{"compound": "Ir8Pt", "space_group": "I4/mmm", "system": "(101) surface, 10.4 Å film", "method": "hybrid DFT (HSE06)", "remark": "doubtful: it includes the strain energy of another functional's geometry", "surface energy [J m⁻²]": 3.15}
{"compound": "SrPtAuAl₅(100)", "space_group": "Imm2", "system": "4.1 Å film", "method": "vdW-DF2", "remark": "doubtful: it includes the strain energy of another functional's geometry", "surface energy [J m⁻²]": 0.96}
{"compound": "BaPt₂In(101̄0)", "space_group": "P6₃/mmc", "system": "12.0 Å film", "method": "optB88-vdW", "remark": "doubtful: it includes the strain energy of another functional's geometry", "surface energy [J m⁻²]": 1.33}
{"compound": "AuAlS₂(110)", "space_group": "P2/c", "system": "12.6 Å film", "method": "DFT (r2SCAN)", "surface energy [J m⁻²]": 0.65}
{"compound": "Sr₅Si₄(010)", "space_group": "C2/m", "system": "7.2 Å film", "method": "HISS", "remark": "doubtful: it includes the strain energy of another functional's geometry", "surface energy [J m⁻²]": 0.91}
{"compound": "MnCr2TaO8", "space_group": "Cmmm", "system": "(010) surface, 9.6 Å film", "method": "hybrid DFT (HSE06)", "remark": "not the ground state; doubtful: it includes the strain energy of another functional's geometry", "surface energy [J m⁻²]": 0.78}
{"compound": "Pd₄Cu₅(110)", "space_group": "I4/mmm", "system": "11.3 Å film", "method": "MACE-MPA-0 (machine-learned potential)", "surface energy [J m⁻²]": 1.41}
{"compound": "Hg2Zn3Se4Te", "space_group": "R3m", "system": "(010) surface, 8.4 Å film", "method": "MACE-MPA-0+D3(BJ) (machine-learned potential)", "surface energy [J m⁻²]": 0.36}
{"compound": "Ta₅W₄Al(101)", "space_group": "P4/mmm", "system": "9.6 Å film", "method": "EAM (force field)", "surface energy [J m⁻²]": 2.36}
{"compound": "GdAu2In", "space_group": "Fm-3m", "system": "(110) surface, 9.8 Å film", "method": "SevenNet-l3i5 (machine-learned potential)", "surface energy [J m⁻²]": 0.61}
{"compound": "Cs₃K₂AuAs₂(112̄0)", "space_group": "R3̄m", "system": "6.0 Å film", "method": "r2SCAN+SOC", "remark": "doubtful: it includes the strain energy of another functional's geometry", "surface energy [J m⁻²]": 0.23}
{"compound": "WTiSiGe₃(100)", "space_group": "C2", "system": "8.4 Å film", "method": "DFT (PBEsol)", "surface energy [J m⁻²]": 1.55}
{"compound": "AuAg₈(100)", "space_group": "I4/mmm", "system": "17.2 Å film", "method": "hybrid DFT (HSE06)", "remark": "doubtful: it includes the strain energy of another functional's geometry", "surface energy [J m⁻²]": 0.94}
{"compound": "Ru₂Si(010)", "space_group": "Pnma", "system": "4.0 Å film", "method": "DFT (PBEsol)", "surface energy [J m⁻²]": 2.57}
{"compound": "NbW2Mo4", "space_group": "Fmmm", "system": "(110) surface, 5.1 Å film", "method": "r2SCAN+SOC", "remark": "doubtful: it includes the strain energy of another functional's geometry", "surface energy [J m⁻²]": 3.23}
{"compound": "Sc₂Sb(101)", "space_group": "P4/nmm", "system": "14.7 Å film", "method": "HISS+SOC", "remark": "doubtful: it includes the strain energy of another functional's geometry", "surface energy [J m⁻²]": 1.54}
{"compound": "CsTlZn2Sb2", "space_group": "P-3m1", "system": "(11-20) surface, 11.3 Å film", "method": "DFT (r2SCAN)", "surface energy [J m⁻²]": 0.37}
{"compound": "TiVCoAl(110)", "space_group": "F4̄3m", "system": "10.5 Å film", "method": "DFT (LDA)", "remark": "doubtful: it includes the strain energy of another functional's geometry", "surface energy [J m⁻²]": 2.45}
{"compound": "AuAg2In", "space_group": "I4/mmm", "system": "(100) surface, 8.2 Å film", "method": "DFT (PBEsol)", "surface energy [J m⁻²]": 1.07}
{"compound": "Y2CuTe", "space_group": "Cmcm", "system": "(110) surface, 7.9 Å film", "method": "hybrid DFT (HSE06)", "remark": "doubtful: it includes the strain energy of another functional's geometry", "surface energy [J m⁻²]": 1.06}
{"compound": "K₂TiF₅(100)", "space_group": "Immm", "system": "4.0 Å film", "method": "SevenNet-0 (machine-learned potential)", "surface energy [J m⁻²]": 0.30}
{"compound": "LaYCu₂O₄(112̄0)", "space_group": "P3̄m1", "system": "5.5 Å film", "method": "HISS+SOC", "remark": "doubtful: it includes the strain energy of another functional's geometry", "surface energy [J m⁻²]": 0.97}
{"compound": "InAl₂NP₂(100)", "space_group": "I4̄m2", "system": "9.4 Å film", "method": "MACE-MPA-0+D3(BJ) (machine-learned potential)", "surface energy [J m⁻²]": 0.95}
{"compound": "PtNi₃(010)", "space_group": "C2/m", "system": "3.9 Å film", "method": "MACE-MPA-0 (machine-learned potential)", "surface energy [J m⁻²]": 2.10}